DFT results

We ran r²SCAN+rVV10 on the reaction Si-C + H2S → Si-SH + H-C of one molecule with one Si-C bond in hydrogenated a-SiC containing 42 atom % H (Si$_{40}$C$_{44}$H$_{60}$ supercell) (attack at Si in 4-fold C coordination, breaking a typical 1.9 Å bond to C, which has 2 H and 2 Si nearest neighbors and bond angles of 106°, 108° and 109° with that bond) (remark: barely checked against measurements; the glass is a bond-switching model; other bonds change too; probably about 0.2 eV too low, to judge by coupled cluster on molecules; the highest of 2 saddles) and found that its ΔE‡ (relative to the separated gas molecule and glass) is 3.53 eV and its activation barrier ΔE‡ referenced to the molecule's most stable precursor state at the bond is 3.06 eV.
When the reaction Hf-O + HBr → Hf-Br + H-O of one molecule with one Hf-O bond in a-HfSiO$_4$ (one typical site with d(Hf–O) = 2.11 Å, CN(attacked Hf) = 6 O, CN(leaving O) = 1 Si + 2 Hf, angles at O = 92° and 135° to this bond) is calculated with r²SCAN on r²SCAN+rVV10 geometries (remark: barely checked against measurements; a learned potential made the glass; probably about 0.2 eV too low, to judge by coupled cluster on molecules; the search is unsure in glasses with a metal; the attacked bond doesn't fully break), the ΔE‡ (relative to the separated gas molecule and glass) is 1.94 eV.